DFT results

We ran DFT-r2SCAN on the (100) surface of TaMo3 (space group C2/m) (6.3 Å film) and found that its density of electronic states g(E) within roughly 0.2 eV on either side of the Fermi level is 0.918 states/eV per atom.

When Mo4NbW (space group Cmm2, No. 35) is calculated with mBEEF, the density of electronic states g(E) within roughly 0.2 eV on either side of the Fermi level is 0.493 states/eV per atom.

We ran DFT-PBEsol on a (001)-oriented surface of AlTa2 (space group I4_1/amd, No. 141) (6.5 Å film) and found that its density of electronic states g(E) within roughly 0.2 eV on either side of the Fermi level is 0.765 states/eV per atom.

When the (110) surface of VMnGa (space group I4mm) (12.6 Å film) is calculated with DFT-HSE06, the density of electronic states g(E) within roughly 0.2 eV on either side of the Fermi level is 0.426 states/eV per atom.

When a (11-20)-oriented surface of C2SeTeZr4 (space group P-6m2, No. 187) (5.2 Å film) is calculated with DFT-PBEsol, the density of electronic states g(E) within roughly 0.2 eV on either side of the Fermi level is 0.532 states/eV per atom.

When a (001)-oriented surface of Nb5Se4 (space group I4/m, No. 87) (6.8 Å film) is calculated with DFT-PBEsol, the density of electronic states g(E) within roughly 0.2 eV on either side of the Fermi level is 0.643 states/eV per atom.

When Co4NiPt5 (space group P4/mmm, No. 123) is calculated with DFT-HSE06 (remark: doubtful: the cells may be in different spin or electronic states, so their differences needn't come from the stated change), the density of electronic states g(E) within roughly 0.2 eV on either side of the Fermi level is 0.409 states/eV per atom, the spin polarisation in the vicinity of the Fermi level is -46.31 % and the maximum site-projected spin moment is 2.397 μ_B.

When a (110)-oriented surface of InRh5Ta4 (space group P4/mmm, No. 123) (6.1 Å film) is calculated with HSE12s, the density of electronic states g(E) within roughly 0.2 eV on either side of the Fermi level is 0.590 states/eV per atom.

When a (110) slab of AlCuPdZn (about 11 Å thick) is calculated with DFT-HSE06, the density of electronic states g(E) within roughly 0.2 eV on either side of the Fermi level is 0.269 states/eV per atom.

When a (100)-oriented surface of BCo2GeY (space group I4mm, No. 107) (7.4 Å film) is calculated with optB88-vdW, the density of electronic states g(E) within roughly 0.2 eV on either side of the Fermi level is 0.494 states/eV per atom.

We ran DFT (LDA) on a (001)-oriented surface of Al5Ni2 (space group C2/c, No. 15) (16.5 Å film) and found that its density of electronic states g(E) within roughly 0.2 eV on either side of the Fermi level is 0.386 states/eV per atom.

When TiNb3C2P2 (space group P3m1) is calculated with HSE12s, the density of electronic states g(E) within roughly 0.2 eV on either side of the Fermi level is 0.241 states/eV per atom.

When Al8Au (space group I4/mmm, No. 139) is calculated with DFT-r2SCAN, the density of electronic states g(E) within roughly 0.2 eV on either side of the Fermi level is 0.308 states/eV per atom.

We ran r2SCAN+rVV10 on the (001) surface of K2IrBr6 (space group C2/m) (17.8 Å film) and found that its density of electronic states g(E) within roughly 0.2 eV on either side of the Fermi level is 0.527 states/eV per atom, its spin polarisation in the vicinity of the Fermi level is -88.06 % and its maximum site-projected spin moment is 0.570 μ_B.

When a (001)-oriented surface of Au6In2Pd (space group C2/m, No. 12) (8.0 Å film) is calculated with DFT (LDA), the density of electronic states g(E) within roughly 0.2 eV on either side of the Fermi level is 0.363 states/eV per atom.

We ran DFT (LDA) on a (110)-oriented surface of Ag3Cu7 (space group P4mm, No. 99) (5.8 Å film) (remark: doubtful) and found that its density of electronic states g(E) within roughly 0.2 eV on either side of the Fermi level is 0.284 states/eV per atom.

We ran r2SCAN+SOC on the (110) surface of MoCu4 (space group I4/mmm) (7.2 Å film) and found that its density of electronic states g(E) within roughly 0.2 eV on either side of the Fermi level is 0.583 states/eV per atom.

We ran DFT-PBEsol on a (11-20)-oriented surface of AlCo (space group P3m1, No. 156) (6.7 Å film) and found that its density of electronic states g(E) within roughly 0.2 eV on either side of the Fermi level is 0.889 states/eV per atom, its spin polarisation in the vicinity of the Fermi level is -45.53 % and its maximum site-projected spin moment is 1.522 μ_B.

When a (010) slab of AsNi3S (about 13 Å thick (on the ordered crystal's own axes), with Te for the outermost S) is calculated with DFT-PBEsol, the density of electronic states g(E) within roughly 0.2 eV on either side of the Fermi level is 0.685 states/eV per atom.

When a (001)-oriented surface of AlGa2 (space group P4/mmm, No. 123) (6.1 Å film) is calculated with r2SCAN+D3(BJ), the density of electronic states g(E) within roughly 0.2 eV on either side of the Fermi level is 0.403 states/eV per atom.

We ran r2SCAN+SOC on a (110)-oriented surface of CuIrPdTi (space group F-43m, No. 216) (10.7 Å film) and found that its density of electronic states g(E) within roughly 0.2 eV on either side of the Fermi level is 0.430 states/eV per atom.

We ran r2SCAN+rVV10 on a (001)-oriented surface of IrScY (space group Pnma, No. 62) (17.1 Å film) and found that its density of electronic states g(E) within roughly 0.2 eV on either side of the Fermi level is 0.848 states/eV per atom.

We ran r2SCAN+SOC on BaCaZn (space group C2/m) and found that its density of electronic states g(E) within roughly 0.2 eV on either side of the Fermi level is 1.128 states/eV per atom.

When a (11-20)-oriented surface of CaGaPt (space group P-6m2, No. 187) (4.3 Å film) is calculated with DFT-r2SCAN (remark: doubtful), the density of electronic states g(E) within roughly 0.2 eV on either side of the Fermi level is 0.512 states/eV per atom.